Simulation summary

r²SCAN+rVV10 predicts that bis(ethylcyclopentadienyl)ruthenium adsorbed on a full inhibitor layer of (dimethylamino)dimethyl(octyl)silane (bound by SiMe2(nOct)(NMe2) → SiC12H28N* + ½ H2; 1.9 per nm²) on bare Ru(0001) (1.57 nm² cell) (remark: the inhibitors move aside, over an unknown barrier) has a closest H···H contact between the adsorbed molecule and the inhibitor layer of 1.92 angstrom, a z(Ru, precursor) − z(top heavy atom, undisturbed layer) of -1.4 angstrom and a net QTAIM (Bader) charge of the adsorbed species of 0.01 e.
r²SCAN+rVV10 gives bis(ethylcyclopentadienyl)ruthenium adsorbed on a full inhibitor layer of diethyl disulfide (bound by Et2S2 → 2 C2H5S*; 2.8 per nm²) on pristine (100) surface of TiN (1.78 nm² surface unit cell) (remark: its electronic state is in doubt) a closest H···H contact between the adsorbed molecule and the inhibitor layer of 2.28 angstrom, a z(Ru, precursor) − z(top heavy atom, undisturbed layer) of 2.9 angstrom and a net QTAIM (Bader) charge of the adsorbed species of 0.01 e.
r²SCAN+rVV10 predicts that tetraisopropoxohafnium adsorbed on a full inhibitor layer of butanethiol (bound by BuSH → C4H9S* + ½ H2; 6.1 per nm²), less one molecule per cell, on W (110), bare (1.48 nm² surface unit cell) (remark: the reference layer relaxed to a lower form) has a closest H···H contact between the adsorbed molecule and the inhibitor layer of 2.10 angstrom, a z(Hf, precursor) − z(top heavy atom, undisturbed layer) of 3.7 angstrom and a net QTAIM (Bader) charge of the adsorbed species of 0.00 e.
r²SCAN+rVV10 predicts that (ethylcyclopentadienyl)(pyrrolyl)ruthenium adsorbed on a full inhibitor layer of (dimethylamino)trimethylsilane (bound by SiMe3(NMe2) + H* → SiC3H9* + C2H7N; 2.8 per nm²) on non-crystalline SiO₂ with 4.1 surface OH groups per square nanometer (1.45 nm² surface unit cell) (remark: one patch of a glass that a learned potential made; the slab has a lower form) has a closest H···H contact between the adsorbed molecule and the inhibitor layer of 2.14 angstrom, a z(Ru, precursor) − z(top heavy atom, undisturbed layer) of 1.4 angstrom and a net QTAIM (Bader) charge of the adsorbed species of 0.00 e.
r²SCAN+rVV10 predicts that bis(ethylcyclopentadienyl)ruthenium adsorbed on a full inhibitor layer of butanethiol (bound by BuSH + OH* → C4H9S* + H2O; 4.1 per nm²) on native oxide of molybdenum, modeled as amorphous MoO₃ with 4.1 OH per nm² (1.46 nm² surface unit cell) (remark: one patch of a glass that a learned potential made) has a closest H···H contact between the adsorbed molecule and the inhibitor layer of 2.14 angstrom, a z(Ru, precursor) − z(top heavy atom, undisturbed layer) of 0.4 angstrom and a net QTAIM (Bader) charge of the adsorbed species of 0.01 e.
r²SCAN+rVV10 predicts that bis(ethylcyclopentadienyl)ruthenium adsorbed on a full inhibitor layer of (dimethylamino)trimethylsilane (bound by SiMe3(NMe2) → SiC5H14N* + ½ H2; 1.9 per nm²) on Cu (110), bare (1.08 nm² surface unit cell) has a closest H···H contact between the adsorbed molecule and the inhibitor layer of 2.04 angstrom, a z(Ru, precursor) − z(top heavy atom, undisturbed layer) of 1.2 angstrom and a net QTAIM (Bader) charge of the adsorbed species of 0.00 e.
r²SCAN+rVV10 predicts that tricarbonyl(trimethylenemethane)ruthenium adsorbed on a full inhibitor layer of (dimethylamino)trimethylsilane (bound by SiMe3(NMe2) + H* → SiC3H9* + C2H7N; 3.1 per nm²) on surface-hydroxylated (1̄11)-oriented monoclinic HfO₂ carrying 2.3 terminally bound and 2.3 bridged OH per nm² (1.31 nm² surface unit cell) has a closest H···H contact between the adsorbed molecule and the inhibitor layer of 2.19 angstrom, a z(Ru, precursor) − z(top heavy atom, undisturbed layer) of 3.0 angstrom and a net QTAIM (Bader) charge of the adsorbed species of -0.01 e.
r²SCAN+rVV10 gives bis(ethylcyclopentadienyl)ruthenium adsorbed on a full inhibitor layer of acetic acid (bound by AcOH → C2H3O2* + ½ H2; 6.8 per nm²), less one molecule per cell, on Co (0001), bare (1.47 nm² surface unit cell) a closest H···H contact between the adsorbed molecule and the inhibitor layer of 2.15 angstrom and a z(Ru, precursor) − z(top heavy atom, undisturbed layer) of 3.1 angstrom.